Simulation summary

In the lab, Cu2O(SO4) (C2/m) shows a density of 4.17 g/cm³ (dolerophanite). Within PBE, Cu2O(SO4) [C2/m] is found to have a density ρ of 3.93 g/cc, a decomposition energy ΔEd (compound minus competing phases) of 13 meV per atom and an E_coh of 4.11 eV atom⁻¹.
Within PBE, orthorhombic SrNa [Cmcm] is found to have a density ρ of 1.97 g/cc, a decomposition energy ΔEd (compound minus competing phases) of 34 meV per atom, an E_coh of 1.32 eV atom⁻¹ and a density of states at the Fermi level of 0.79 per eV per atom.
Within r²SCAN, WReB4 [Pmm2] is found to have a density ρ of 12.28 g/cc, a decomposition energy ΔEd (compound minus competing phases) of 39 meV per atom, an E_coh of 7.08 eV atom⁻¹ and a density of states at the Fermi level of 0.28 per eV per atom.
Within r²SCAN+U, Tl2CoPtF6 [P4/mmm] is found to have a density ρ of 8.33 g/cc and a decomposition energy ΔEd (compound minus competing phases) of 172 meV per atom.